Simulation summary

CrN3Zn2 (110) surface [Cmc21] by r2SCAN -> work function 4.9 eV
InPt (11-1) surface [C2/m] by r2SCAN -> work function 4.3 eV
A15 IrTi3 (110) surface by PBEsol -> work function 3.4 eV
Ca2Ni7 (0001) surface [R-3m] by r2SCAN -> work function 2.7 eV
antiperovskite CFe3Sn (310) surface by r2SCAN -> work function 4.4 eV
C15 Co2Hf (100) surface [Fd-3m] by r2SCAN -> work function 3.8 eV
L12 Ir3Ta (111) surface [Pm-3m] by r2SCAN -> work function 5.3 eV
CuNbZr (001) surface [P4/nmm] by r2SCAN -> work function 4.5 eV
In2NdRh (130) surface [Cmcm] by r2SCAN -> work function 3.9 eV
Dy2GePd (11-2) surface [P21/m] by r2SCAN -> work function 3.7 eV
D019 GeMn3 (0001) surface by r2SCAN -> work function 4.2 eV
OsPr3Si (133) surface [Fmmm] by r2SCAN -> work function 2.9 eV
PtSc2 (201) surface [Pnma] by r2SCAN -> work function 3.1 eV
OsY3 (021) surface [Pnma] by r2SCAN -> work function 3.0 eV
Nb3O (11-23) surface [R-3c] by r2SCAN -> work function 4.1 eV
Co3Ge2Zn2 (01-12) surface [R-3m] by r2SCAN -> work function 4.6 eV
CrGa4 (110) surface [Im-3m], spin polarisation off by r2SCAN -> work function 3.9 eV
α-Ta2C [P-3m1], (01-11) surface by r2SCAN -> work function 4.5 eV
CuHgTe2 (110) surface [I-42d] by r²SCAN+rVV10 -> work function 5.4 eV
Fe2GaTc (213) surface [I4/mmm] by r2SCAN -> work function 4.5 eV
AsCuSe (001) surface [Pbcn] by r2SCAN -> work function 5.2 eV
CaRh (110) surface [Pm-3m] by r2SCAN -> work function 3.3 eV
CSc2 (01-13) surface [P-3m1] by r2SCAN -> work function 3.1 eV
ThNb2C2 [C2/c], (100) surface by r2SCAN -> work function 3.6 eV
Ca2Cu2Si (001) surface [Immm] by r2SCAN -> work function 2.4 eV
Rh2As [Fm-3m], (210) surface by r2SCAN -> work function 4.8 eV
Mo3Si4 [I4/mmm], (001) surface by r2SCAN -> work function 4.1 eV
GaNiTa4 (112) surface [P4/mcc], spin polarisation off by r2SCAN -> work function 4.3 eV
Co2GeP (010) surface [P21/c], spin polarisation off by r2SCAN -> work function 4.9 eV
Ta2CoB2 [Immm], (031) surface by r2SCAN -> work function 4.6 eV
AlSe4Y5 (310) surface [I4/m] by r2SCAN -> work function 3.0 eV
FeMnSi2 (20-1) surface [P21] by r2SCAN -> work function 4.7 eV